How well do first-principles methods describe Rb2NaCuF6 (Fm-3m)?

Lattice constant a: calculated: r²SCAN 8.345 Å; GGA-PBEsol 8.388 Å | expt.: 8.368 Å (cubic elpasolite)